Computed values

crystal  symmetry  system  functional  remark  lower limit of the stable charge states [e]
rhombohedral YOF  R-3m  vanadium (V, which isn't a vacancy) on Y's site  DD-RSH-CAM  the carriers may be the host's own; a charge may not be stable; this method missed its lab check  -4